DFT results

At the DFT (PBE) level, Pd2Ga(010) surface in Pnma, no. 62 (thickness t = 6.2 Å) shows an average nearest-neighbour interatomic distance of 2.552 Å, a film thickness (nucleus to nucleus) of 4.194 Å and a shortest interatomic distance d_min of 2.522 Å.
According to DFT (PBEsol), SiGeN2O in P2_1, no. 4 has a computed band gap of 3.77 eV.
According to PBE+D3(BJ), Ca3As2O8 in R-3m, no. 166 has a computed band gap of 3.90 eV.
At the HSE06@PBE level, a (010) surface slab of CsRbAu2Se2 (roughly 11 angstroms thick, using the ordered phase's crystallographic axes, outermost rubidium atoms replaced by potassium) shows an IP of 4.73 eV.
According to HSE06 hybrid DFT, ReSTe(001) surface in F-43m, no. 216 (thickness t = 15.3 Å) has an electron work function of 4.83 eV.
At the PBE0@PBE level, a 2D form of ZrPtSe4 shows a computed band gap of 2.15 eV.
According to DFT (PBEsol), face-centered cubic elemental lead(001) surface (thickness t = 7.4 Å) has an electron work function of 3.83 eV. In the lab, Pb (Fm-3m) shows a work function of 3.94 eV (contact potential).
According to revPBE, B substituting for Si in diamond cubic Si in Fd-3m (1 in 32) has a ΔE_sub of 0.70 eV.
At the DFT-LDA level, FeCo2(001) surface in I4/mmm, no. 139 (thickness t = 15.9 Å) shows a computed band gap of 0.00 eV.
At the PBE+D3(BJ) level, a 2D form of Ga2TeSe (remark: doubtful: it includes the strain energy of another functional's geometry) shows a ΔHf of -0.36 eV per atom.
At the DFT (PBEsol) level, a (110) surface slab of TiFe (thickness ~12 Å, Ru replacing the outermost Fe atoms) shows a density of states within about 0.2 eV of the Fermi energy of 0.626 states/eV per atom.
According to DFT (PBEsol), F_i[0] in HfZrTiGeO8 in I-4, no. 82 (24-atom cell, chemical potentials of the pure elements) has a formation enthalpy of 1.13 eV.